Computed values

BaTiO3 (space group C2/c) was studied in r2SCAN, where its non-SOC r2SCAN band gap equals 4.59 eV. Measurements on BaTiO3 (P4mm) find a band gap of 3.3 eV.

Within r2SCAN+U shifted to the HSE06 gap, Fe2Cr3O12 (space group P-1) is found to have a direct optical absorption onset E_onset at 1 μm⁻¹ of 3.19 eV, a computed E_onset − Eg of 0.06 eV, a direct optical absorption onset E_onset at 10 μm⁻¹ of 3.35 eV, a 589 nm absorption coefficient due to k-conserving transitions of 0.00 per μm and an ideal solar conversion efficiency of a 0.5 micron thick PV cell without phonon-assisted absorption of 2.9 %.